Computed values

As on Ga's site next to Te on As's site in zinc-blende GaAs (space group F-43m) (charge 0, spin 1/2, about C3v symmetry, nucleus: As with 3 As at 2.51 Å, part of the defect and with the most spin) was studied in DD-PBE0 on HSE06 geometries (remark: the isotropic part lacks core polarization), where its Fermi contact hyperfine constant of ⁷⁵As equals 908 MHz and its ⁷⁵As dipolar hyperfine coupling A_dip (A∥ = A_iso + 2A_dip) equals 115 MHz.